r2SCAN with semicore states gives the 12 Zn atoms in a-InGaZnO (In:Ga:Zn = 2:3:1) (defect-free, quenched sample 8) (remark: such values missed their lab check; a learned potential made the glass) a mean size of the quadrupole coupling C_Q of ⁶⁷Zn (over all) of 22.0 MHz and a mean size of the quadrupole coupling C_Q of ⁶⁷Zn (over the 10 bonded to 4 O) of 24.7 MHz. PBE0-D3(BJ)/SMD//B3LYP-D4 gives aqueous OH⁻ etching of the Si–Si bond in Si(OH)3-SiH2PH2, a cluster model of P-doped Si (3 further explicit waters, etchant at 1 mol/L, associative path) (remark: this method missed its lab check) a Gibbs energy barrier at 25 °C (largest rise from the reactants or any minimum reached first) of 59.8 kJ/mol and a log10 of the Eyring rate per bond in s⁻¹ (25 °C, 1 mol/L of etchant) of 2.3. r2SCAN ΔSCF predicts that B incorporated on the Ga sublattice neighboring Cd incorporated on the Ga sublattice in wurtzite gallium nitride [P6_3mc, hexagonal] (charge -1, atom: B with 4 N at 1.57 to 1.71 Å, part of the defect) (remark: such values missed their lab check, which had only other elements) has a core-level B 1s binding-energy shift (relative to B on Ga's site at charge 0) of -0.54 eV, an initial-state part of the B 1s shift (relative to B on Ga's site at charge 0) of -0.56 eV and a final-state (screening) part of the B 1s shift (relative to B on Ga's site at charge 0) of 0.02 eV. r2SCAN-D4/SMD//B3LYP-D4 gives the reaction of the F⁻ anion with Sn(OH)F2–OSn(OH)3 (model compound for SnO2) that cleaves the Sn–O linkage in water (3 further explicit waters, etchant at 1 mol/L, a path on which the metal first binds the new group) (remark: this method missed its lab check; the vibrations don't confirm a saddle; includes the metal's uptake of water; the metal may hold too few waters; forms with a further bridge, which can be much lower, were left out) a Gibbs energy of the first transition state relative to the separated reactants (Sn-F forms and H transfer, 25 °C) of -110.5 kJ/mol. r2SCAN on r2SCAN+rVV10 geometries gives a surface Co atom (bonded to 9 Co, and to 2 C of the adsorbate; 0.1 Å above the adsorbate-free surface's top heavy atom) beside intact adsorbed C2H4 on bare Co(0001) surface (coverage 1.19 per nm²) a Bader charge of Co (ground state) of 0.11 e, a Bader charge of Co (with the core hole, counting its charge) of 0.01 e, a local spin moment of Co (ground state) of 1.50 μB and a local spin moment of Co (with the core hole) of 0.30 μB. harmonic transition-state theory on RPBE//rev-vdW-DF2 predicts that the reaction AlH(CH3)2* → Al(CH3)2* + H* on Al-terminated θ-CuAl2(001) precovered with 2.2 hfac per nm² (1.83 nm² cell, hfac: hexafluoroacetylacetonate) (remark: the layer has a lower arrangement that the search missed; counts from the reactant's rearranged layer; the search may have missed a lower arrangement of the layer) has a log10 of the reaction probability per collision from the gas (300 °C, if the layer doesn't block it) of -8.5. HSE06 at r2SCAN's lattice gives a C antisite on the Si site neighboring Ga incorporated on the Si sublattice in 4H-silicon carbide (4H polytype, charge -1, Cs symmetry) a mean distance from C to 3 C neighbours (for the defect's C) of 1.656 Å. PBEsol on HSE06 geometries predicts that Y incorporated on the Sn sublattice in rutile tin dioxide [P4_2/mnm, tetragonal] (charge 0, spin 1/2, about Cs symmetry) has a net spin on all the O atoms of 1.03 electrons, a net spin on all the Sn atoms of -0.03 electrons and a net spin on all the Y atoms of -0.01 electrons. RPBE gives C on an interstitial site of the Al-terminated θ-CuAl2(001) / Ta-terminated WC-type TaN(0001) coincidence interface (one solute atom per 1.08 nm², matched at 3:15 surface cells, rotated by 15°, TaN strained by 0.1% and -3.7%) (remark: not checked against measurements; an idealized interface, with no sites tried inside the TaN) a segregation energy from an interstitial site in bulk CuAl2 (negative if bound) (most stable site) of -0.43 eV. LAK on r2SCAN geometries gives an O atom (bonded to 3 In and 1 Zn; 2.51 Å from the defect) at an O vacancy with one H 2.9 Å away (charge -1; as H on metal; the missing O was bonded to 3 In and 1 Zn; the metals nearest to the vacant site are In at 1.9 Å, In at 2.1 Å, Zn at 2.2 Å, In at 2.2 Å and In at 3.6 Å) in a-InGaZnO (In:Ga:Zn = 4:1:1) (remark: such values missed their lab check; a learned potential made the glass; it may ionize in a larger cell; metals trap two of the electrons, and in HSE06 such forms are almost never as stable as charge +1) a quadrupole coupling C_Q of ¹⁷O of 4.43 MHz. harmonic transition-state theory on optB88-vdW//rev-vdW-DF2 predicts that the reaction cyclo[CCCHCHCH]* → CHCHCHCC* on Al/Cu-terminated η2-CuAl(001) (axes b < c < a) (remark: the same calculation in rev-vdW-DF2 missed its lab check on barriers) has a log10 of the forward rate constant in s⁻¹ (200 °C) of -5.0, a log10 of the forward rate constant in s⁻¹ (300 °C) of -1.8 and a log10 of the forward rate constant in s⁻¹ (400 °C) of 0.5. binary-encounter-Bethe (BEB) theory on G0W0 levels//ωB97X-D3(BJ) predicts that gaseous HF (name: hydrogen fluoride) (remark: not checked against measurements) has a total electron-impact ionization cross section at 20 eV of 0.187 Å², a total electron-impact ionization cross section at 30 eV of 0.728 Å², a total electron-impact ionization cross section at 50 eV of 1.33 Å², a total electron-impact ionization cross section at 70 eV of 1.60 Å², a total electron-impact ionization cross section at 100 eV of 1.73 Å² and a total electron-impact ionization cross section at 200 eV of 1.60 Å². HISS predicts that Cu_Ga with added H near the a-SiO2/a-InGaZnO4 interface (2.8 Å into the amorphous InGaZnO4 from interface 1) (remark: one site in one model; includes a wider rearrangement of the stack; not checked against measurements) has a passivation reaction energy (negative if exothermic) exchanging atoms with H2 molecules (Fermi level at mid-gap of amorphous InGaZnO4) of -2.09 eV. RPBE//rev-vdW-DF2 predicts that the reaction Rh(EtCp)(cod)* → Rh(cod)* + (EtCp)* on Rh(211) precovered with 11.2 H per nm² (1.78 nm² cell, cod: 1,5-cyclooctadiene) (remark: the clean surface was searched harder than the layer; it binds differently on the clean surface) has an energy of the transition state less that on the clean surface, both relative to the gas of 0.45 eV. r2SCAN+rVV10 gives Ca-Ti co-doped wurtzite GaN with 8.33% Ca and 8.33% Ti on the cation sites ((0001) film at 0% biaxial strain, one quasi-random Ga40Ca4Ti4N48 cell) a mean Born effective charge of Ga (perpendicular to c) of 2.69 e, a mean Born effective charge of Ga (along c) of 2.81 e, a mean Born effective charge of Ca (perpendicular to c) of 2.18 e, a mean Born effective charge of Ca (along c) of 2.43 e, a mean Born effective charge of Ti (perpendicular to c) of 3.55 e and a mean Born effective charge of Ti (along c) of 4.04 e. LAK on r2SCAN geometries gives InGaZnO4 (R3m) with Ti on 4% of the In sites (4.9×10²⁰ cm⁻³) (crystal with Ga and Zn in separate layers, periodic array of neutral dopants, at the undoped r2SCAN lattice, no spin-orbit coupling) (remark: not checked against measurements) a Fermi level above the conduction band edge (undoped host with as many electrons in rigid bands) of 0.762 eV and a density of states at the Fermi level (undoped host with as many electrons in rigid bands) of 1.2e+21 per eV per cm³.